When MgZr4N5 (I4/m) is calculated with r2SCAN, the r2SCAN resistivity of a square wire of width 8 nm at 300 K, including any spin-orbit correction is 18.4 μΩ cm, the electron transport relaxation time τtr at 300 K (Drude model, r2SCAN, incl. any SOC correction) is 7.6 fs, the Ziman resistivity ρe-ph at T = 77 K is 1.46 μΩ cm, the ωp (r2SCAN + SOC correction, if any) is 5.86 eV, the (1/ρ)(dρ/dT) of the phonon-limited resistivity at 300 K in r2SCAN with any SOC correction is 0.446 % per K and the ρ_max/ρ_min over directions (r2SCAN, SOC-corrected where applicable) is 1.97.
When Sc3Se2S2 (R-3m) (spin-orbit: if heavy) is calculated with r2SCAN, the r2SCAN resistivity of a square wire of width 8 nm at 300 K, including any spin-orbit correction is 85.7 μΩ cm.
We ran r2SCAN on ordered Cs0.5Na0.5Cd (R3m) and found that its r2SCAN resistivity of a square wire of width 8 nm at 300 K, including any spin-orbit correction is 40.2 μΩ cm, its Drude relaxation time at 300 K is 7.99 fs, its ρph(77 K) from Ziman's formula (r2SCAN, with any SOC correction) is 9.44 μΩ cm, its ħω_p (r²SCAN) is 3.95 eV, its (1/ρ)(dρ/dT) of the phonon-limited resistivity at 300 K in r2SCAN with any SOC correction is 0.337 % per K and its ρ_max/ρ_min over directions (r2SCAN, SOC-corrected where applicable) is 13.06.
We ran r2SCAN on ScTi2N3 (Immm) (spin-orbit: if heavy) and found that its r2SCAN resistivity of a square wire of width 8 nm at 300 K, including any spin-orbit correction is 25.3 μΩ cm.
We ran r2SCAN on NbV2B6 (P6/mmm) (spin-orbit: if heavy) and found that its r2SCAN resistivity of a square wire of width 8 nm at 300 K, including any spin-orbit correction is 18.6 μΩ cm.
We ran r2SCAN on Zn3GaO4 (I-42m) and found that its r2SCAN resistivity of a square wire of width 8 nm at 300 K, including any spin-orbit correction is 52.1 μΩ cm, its electron transport relaxation time τtr at 300 K (Drude model, r2SCAN, incl. any SOC correction) is 16.9 fs, its ρph(77 K) from Ziman's formula (r2SCAN, with any SOC correction) is 1.64 μΩ cm, its ωp (r2SCAN + SOC correction, if any) is 3.95 eV, its (1/ρ)(dρ/dT) of the phonon-limited resistivity at 300 K in r2SCAN with any SOC correction is 0.449 % per K and its ρ_max/ρ_min over directions (r2SCAN, SOC-corrected where applicable) is 1.05.
When Zr2NbSi2 (P4/mbm) (spin-orbit: if heavy) is calculated with r2SCAN, the r2SCAN resistivity of a square wire of width 8 nm at 300 K, including any spin-orbit correction is 39.2 μΩ cm.
When MgTi4N5 (Immm) is calculated with r2SCAN, the r2SCAN resistivity of a square wire of width 8 nm at 300 K, including any spin-orbit correction is 32.2 μΩ cm, the electron transport relaxation time τtr at 300 K (Drude model, r2SCAN, incl. any SOC correction) is 5.6 fs, the ρph(77 K) from Ziman's formula (r2SCAN, with any SOC correction) is 2.87 μΩ cm, the ωp (r2SCAN + SOC correction, if any) is 5.11 eV, the temperature coefficient of the phonon-limited resistivity at 300 K is 0.433 % per K and the ρ_max/ρ_min over directions (r2SCAN, SOC-corrected where applicable) is 2.02.
We ran r2SCAN on Sc3CuO (Cmcm) and found that its r2SCAN resistivity of a square wire of width 8 nm at 300 K, including any spin-orbit correction is 82.2 μΩ cm, its Drude relaxation time at 300 K is 8.37 fs, its ρph(77 K) from Ziman's formula (r2SCAN, with any SOC correction) is 13.49 μΩ cm, its ħω_p (r²SCAN) is 2.35 eV, its (1/ρ)(dρ/dT) of the phonon-limited resistivity at 300 K in r2SCAN with any SOC correction is 0.380 % per K and its ρ_max/ρ_min over directions (r2SCAN, SOC-corrected where applicable) is 3.73.
When Ti4GaC3 MAX phase is calculated with r2SCAN, the r2SCAN resistivity of a square wire of width 8 nm at 300 K, including any spin-orbit correction is 30.2 μΩ cm, the Drude relaxation time at 300 K is 26.1 fs, the ρph(77 K) from Ziman's formula (r2SCAN, with any SOC correction) is 2.35 μΩ cm, the ħω_p (r²SCAN) is 3.13 eV, the (1/ρ)(dρ/dT) of the phonon-limited resistivity at 300 K in r2SCAN with any SOC correction is 0.420 % per K and the ρ_max/ρ_min over directions (r2SCAN, SOC-corrected where applicable) is 5.47.
We ran r2SCAN on LaPd3S4 (Pm-3n) (spin-orbit: if heavy) and found that its r2SCAN resistivity of a square wire of width 8 nm at 300 K, including any spin-orbit correction is 103.1 μΩ cm.
We ran r2SCAN on Ti2SiC (P63/mmc) and found that its r2SCAN resistivity of a square wire of width 8 nm at 300 K, including any spin-orbit correction is 26.3 μΩ cm, its Drude relaxation time at 300 K is 12.4 fs, its ρph(77 K) from Ziman's formula (r2SCAN, with any SOC correction) is 1.92 μΩ cm, its ħω_p (r²SCAN) is 4.74 eV, its (1/ρ)(dρ/dT) of the phonon-limited resistivity at 300 K in r2SCAN with any SOC correction is 0.413 % per K and its ρ_max/ρ_min over directions (r2SCAN, SOC-corrected where applicable) is 1.11.